r²SCAN+rVV10 gives the reaction Si-CH3 + HBr → Si-Br + CH4 of one molecule with one Si-CH3 bond in hydrogenated amorphous silicon-carbon alloy (a-SiC:H) with 42 at.% H (model composition Si40C44H60) (at one 1.89 Å bond picked as typical, with the attacked Si bonded to 3 C and 1 Si, and the leaving C to 3 H and 1 Si at angles of 107°, 107° and 119° to the bond) (remark: this method missed its lab check on reaction energies; the glass is a bond-switching model) a ΔG_r (byproduct removed to the gas phase, T = 25 °C, p_i = 1 bar for every gas) of -1.13 eV, a ΔG_r (byproduct removed to the gas phase, T = 400 °C, p_i = 1 bar for every gas) of -1.11 eV and a ΔG_r (byproduct removed to the gas phase, T = 900 °C, p_i = 1 bar for every gas) of -1.05 eV. r²SCAN+rVV10 gives the reaction Y-O + NH3 → Y-NH2 + H-O of one molecule with one Y-O bond in amorphous phase of Y2O3 (one representative bond of length 2.21 Å between the attacked Y (bound to 6 O) and the departing O (bound to 4 Y, at 94°, 106° and 132° to the bond)) (remark: this method missed its lab check on reaction energies; a learned potential made the glass; other bonds change too; the search is unsure in glasses with a metal; the attacked bond doesn't fully break; includes a lasting rearrangement of the glass) a Gibbs free energy of reaction at 25 °C with each gas at 1 bar of 1.97 eV, a Gibbs free energy of reaction at 400 °C with each gas at 1 bar of 2.62 eV and a Gibbs free energy of reaction at 900 °C with each gas at 1 bar of 3.44 eV. r²SCAN+rVV10 gives the reaction Nb-O + HBr → Nb-Br + H-O of one molecule with one Nb-O bond in amorphous phase of Nb2O5 (scission of a representative 1.91 Å bond, with 5 O around the attacked niobium and 2 Nb subtending 151° at the leaving oxygen) (remark: this method missed its lab check on reaction energies; a learned potential made the glass; other bonds change too; the search is unsure in glasses with a metal; the molecule splits at another bond first; the attacked bond doesn't fully break) a Gibbs free energy of reaction at 25 °C with each gas at 1 bar of 0.48 eV, a Gibbs free energy of reaction at 400 °C with each gas at 1 bar of 1.05 eV and a Gibbs free energy of reaction at 900 °C with each gas at 1 bar of 1.79 eV.